Calculated properties

## DyAl (#57)
DFT (r2SCAN) results
phonon cutoff energy: 43 meV

## Ca3Ni3Si2 (#62)
DFT-PBEsol results
phonon cutoff energy: 52 meV

## hafnium (#194)
DFT (r2SCAN) results
phonon cutoff energy: 17 meV

## LaRh2P2 (P4/nmm)
DFT (r2SCAN) results
phonon cutoff energy: 48 meV

## DyRu2Si2 (#139)
DFT (r2SCAN) results
phonon cutoff energy: 50 meV

## SrPd2P2 (#139)
DFT (r2SCAN) results
phonon cutoff energy: 47 meV

## V3GeC (#63)
DFT (r2SCAN) results
phonon cutoff energy: 90 meV

## hexagonal gallium(II) sulfide, conduction electrons
PBEsol on HSE06 bands results
phonon cutoff energy: 45 meV

## eta-AuSn4 (#68)
DFT (r2SCAN) results
phonon cutoff energy: 17 meV

## fluorite-type PtIn2
PBEsol+SOC results
phonon cutoff energy: 21 meV

## Zr10Ga6C (P-31m)
DFT (r2SCAN) results
phonon cutoff energy: 61 meV

## NbCoSi (Pnma)
DFT (r2SCAN) results
phonon cutoff energy: 56 meV

## Y5P4S (#87)
DFT (r2SCAN) results
phonon cutoff energy: 40 meV

## CaZnSn (#186)
DFT (r2SCAN) results
phonon cutoff energy: 28 meV

## TbRu2CP (#63)
DFT (r2SCAN) results
phonon cutoff energy: 110 meV

## TiNb4Mn5 (#123)
DFT (r2SCAN) results
phonon cutoff energy: 42 meV

## Pt6CuGa (#225)
DFT (r2SCAN) results
phonon cutoff energy: 27 meV

## La5Ru3Ga2 (#199)
DFT (r2SCAN) results
phonon cutoff energy: 23 meV

## γ-Nb4N3 (#139)
DFT (r2SCAN) results
phonon cutoff energy: 75 meV

## ZrTiN2 (R-3m)
DFT (r2SCAN) results
phonon cutoff energy: 69 meV

## Y2PS (#166)
DFT (r2SCAN) results
phonon cutoff energy: 41 meV

## ZrTiAs (#139)
DFT (r2SCAN) results
phonon cutoff energy: 44 meV

## YScAu4 (P4/mmm)
DFT (r2SCAN) results
phonon cutoff energy: 29 meV

## antiperovskite Nd3InN (Pm-3m)
DFT (r2SCAN) results
phonon cutoff energy: 52 meV

## YRu2Ge2 (#139)
DFT (r2SCAN) results
phonon cutoff energy: 37 meV

## Li2Sm2Ge3 (#63)
DFT (r2SCAN) results
phonon cutoff energy: 60 meV

## MgIr2 (#194)
PBEsol+SOC results
phonon cutoff energy: 34 meV

## Ga3AlN4 (Cm), electrons
PBEsol on HSE06 bands results
phonon cutoff energy: 99 meV

## Sc2AsTe (P63/mmc)
PBEsol+SOC results
phonon cutoff energy: 33 meV

## Sr5Al9 (R-3m)
DFT (r2SCAN) results
phonon cutoff energy: 41 meV

## ThHg2 (P63/mmc)
PBEsol+SOC results
phonon cutoff energy: 17 meV

## NdAu2In (Fm-3m)
DFT (r2SCAN) results
phonon cutoff energy: 17 meV